With DFT (r2SCAN), we obtain for AlN₅Sb₄ (I-4m2) a mass density of 5.759 g/cm^3, a mean nearest-neighbor separation of 2.035 angstrom, a lattice constant a of 3.256 angstrom, a lattice constant c of 31.77 angstrom and a mean Sb-site bond distance (CN = 4) of 2.413 angstrom.
Calculations on Au₂Sn (I4/mmm) with DFT (PBEsol) yield a mass density of 14.65 g/cm^3, a mean nearest-neighbor separation of 2.818 angstrom, a lattice constant a of 3.700 angstrom, a lattice constant c of 8.490 angstrom and a mean Sn-site bond distance (CN = 14) of 3.163 angstrom.
Calculations on BiMoN₃ (Pmc2₁) with hybrid DFT (HSE06) yield a mass density of 8.138 g/cm^3, a mean nearest-neighbor separation of 1.907 angstrom, a lattice constant a of 3.699 angstrom, a lattice constant b of 5.933 angstrom, a lattice constant c of 6.452 angstrom and a mean Bi-site bond distance (CN = 8) of 2.683 angstrom.
Calculations on V4In2CO (P-3m1) with DFT (r2SCAN) yield a mass density of 7.067 g/cm^3, a mean nearest-neighbor separation of 2.246 angstrom, a lattice constant a of 3.117 angstrom, a lattice constant c of 12.89 angstrom and a mean V-site bond distance (CN = 3) of 2.019 angstrom.
Calculations on magnesium metasilicate (MgSiO₃) (P2₁/m) with HSE06+D3 yield a mass density of 2.969 g/cm^3, a mean nearest-neighbor separation of 1.688 angstrom, a lattice constant a of 5.367 angstrom, a lattice constant b of 2.858 angstrom, a lattice constant c of 7.370 angstrom and a conventional unit cell angle β of 96.57 deg. Measurements on MgSiO3 (enstatite (orthorhombic), Pbca) find a density of 3.18 g/cm³ (293 K).
Calculations on LaNb₂O₈Y (I-4) with DFT (r2SCAN) yield a mass density of 5.665 g/cm^3, a mean nearest-neighbor separation of 1.963 angstrom, a lattice constant a of 5.303 angstrom, a lattice constant c of 11.29 angstrom, a mean separation ⟨d⟩ between yttrium and its 8 closest neighbors of 2.389 angstrom and a mean separation ⟨d⟩ between lanthanum and its 8 closest neighbors of 2.475 angstrom.
Calculations on CaAlPO (P63mc) with DFT (r2SCAN) yield a mass density of 2.699 g/cm^3, a mean nearest-neighbor separation of 2.052 angstrom, a lattice constant a of 3.806 angstrom, a lattice constant c of 11.19 angstrom and a mean P-site bond distance (CN = 3) of 2.364 angstrom.
Calculations on Mg₅Pd (P-62m) with DFT (r2SCAN) yield a mass density of 3.246 g/cm^3, a mean nearest-neighbor separation of 2.931 angstrom, a lattice constant a of 5.290 angstrom, a lattice constant c of 4.811 angstrom and a mean Mg-site bond distance (CN = 12) of 3.026 angstrom.
Calculations on Cu₇Rh (Fm-3m) with DFT (r2SCAN) yield a mass density of 9.616 g/cm^3, a mean nearest-neighbor separation of 2.557 angstrom, a lattice constant a of 7.233 angstrom and a mean Rh-site bond distance (CN = 12) of 2.557 angstrom.
Calculations on CdSnZn (P6₃mc) with DFT (PBEsol) yield a mass density of 7.432 g/cm^3, a mean nearest-neighbor separation of 2.770 angstrom, a lattice constant a of 4.436 angstrom, a lattice constant c of 7.776 angstrom and a mean Cd-site bond distance (CN = 14) of 3.343 angstrom.
Calculations on AsCTiW (P-6m2) with DFT (r2SCAN) yield a mass density of 10.04 g/cm^3, a mean nearest-neighbor separation of 2.271 angstrom, a lattice constant a of 3.213 angstrom, a lattice constant c of 11.79 angstrom and a mean W-site bond distance (CN = 3) of 2.150 angstrom.
With DFT (PBEsol), we obtain for C₂Cr₂NNb (Amm2) a mass density of 7.216 g/cm^3, a mean nearest-neighbor separation of 2.070 angstrom, a lattice constant a of 2.682 angstrom, a lattice constant b of 8.334 angstrom, a lattice constant c of 4.837 angstrom and a mean Cr-site bond distance (CN = 6) of 2.055 angstrom.
With DFT (r2SCAN), we obtain for ordered Mg₀.₄Hg₀.₆S (R-3m) a mass density of 6.811 g/cm^3, a mean nearest-neighbor separation of 2.685 angstrom, a lattice constant a of 3.809 angstrom, a lattice constant c of 47.19 angstrom and a mean Hg-site bond distance (CN = 6) of 2.749 angstrom.
Calculations on Sn2Ge2S3Se (Cm) with DFT (PBEsol) yield a mass density of 5.184 g/cm^3, a mean nearest-neighbor separation of 2.632 angstrom, a lattice constant a of 13.29 angstrom, a lattice constant b of 3.945 angstrom, a lattice constant c of 6.927 angstrom and a conventional unit cell angle β of 100.3 deg.
Calculations on NbO-type tungsten mononitride (+1% equibiaxial strain in (001)) with DFT (r2SCAN) yield a mass density of 14.06 g/cm^3, a mean nearest-neighbor separation of 2.053 angstrom, a shortest W–neighbor distance in the first coordination shell of 2.043 angstrom, a longest W–X distance (X = first-shell neighbor) of 2.071 angstrom and a lattice strain perpendicular to the (001) planes of -0.332 %. In experiments on unstrained WN (phase not stated), the density is 15940 kg/m³, or 15.94 g/cm³.
Calculations on InRu₃Zr₂ (P4/mmm) with DFT (r2SCAN) yield a mass density of 9.765 g/cm^3, a mean nearest-neighbor separation of 2.784 angstrom, a lattice constant a of 3.256 angstrom, a lattice constant c of 9.630 angstrom and a mean Zr-site bond distance (CN = 8) of 2.798 angstrom.
Calculations on AlSnZr₆ (P4/mmm) with DFT (r2SCAN) yield a mass density of 6.657 g/cm^3, a mean nearest-neighbor separation of 3.086 angstrom, a lattice constant a of 4.377 angstrom, a lattice constant c of 9.023 angstrom and a mean Zr-site bond distance (CN = 12) of 3.127 angstrom.
Calculations on Pt4TeS3Se4 (Cm) with r2SCAN+D3(BJ) yield a mass density of 8.799 g/cm^3, a mean nearest-neighbor separation of 2.454 angstrom, a lattice constant a of 10.54 angstrom, a lattice constant b of 7.385 angstrom, a lattice constant c of 8.285 angstrom and a conventional unit cell angle β of 129.4 deg.
Calculations on AsOsSe (P2₁/c) with hybrid DFT (HSE06) yield a mass density of 10.88 g/cm^3, a mean nearest-neighbor separation of 2.442 angstrom, a lattice constant a of 6.079 angstrom, a lattice constant b of 6.067 angstrom, a lattice constant c of 6.156 angstrom and a conventional unit cell angle β of 112.3 deg. Experiment gives it a density of 10.77 g/cm³ (arsenopyrite type, 298 K, X-ray density).
Calculations on Al₃Ir₂PdTi₃ (P-62m) with DFT (r2SCAN) yield a mass density of 8.646 g/cm^3, a mean nearest-neighbor separation of 2.602 angstrom, a lattice constant a of 7.235 angstrom, a lattice constant c of 3.031 angstrom and a mean Pd-site bond distance (CN = 6) of 2.518 angstrom.
With DFT (r2SCAN), we obtain for LaGaIn2O6 (R-3) a mass density of 6.175 g/cm^3, a mean nearest-neighbor separation of 2.085 angstrom, a lattice constant a of 5.398 angstrom, a lattice constant c of 17.08 angstrom and a mean Ga-site bond distance (CN = 6) of 2.026 angstrom.
Calculations on TiHfS3Se (P3m1) with r2SCAN+rVV10 yield a mass density of 5.136 g/cm^3, a mean nearest-neighbor separation of 2.503 angstrom, a lattice constant a of 3.562 angstrom, a lattice constant c of 11.82 angstrom and a mean Ti-site bond distance (CN = 6) of 2.505 angstrom.
With hybrid DFT (HSE06), we obtain for ordered BaS₀.₅Te₀.₅ (P4/mmm) a mass density of 4.670 g/cm^3, a mean nearest-neighbor separation of 3.379 angstrom, a lattice constant a of 4.778 angstrom, a lattice constant c of 6.765 angstrom and a smallest separation between any barium atom and another atom of 3.379 angstrom.
Calculations on HfNbO₇Si₂ (C2) with DFT (r2SCAN) yield a mass density of 5.607 g/cm^3, a mean nearest-neighbor separation of 1.712 angstrom, a lattice constant a of 6.627 angstrom, a lattice constant b of 7.925 angstrom, a lattice constant c of 5.017 angstrom and a conventional unit cell angle β of 98.88 deg.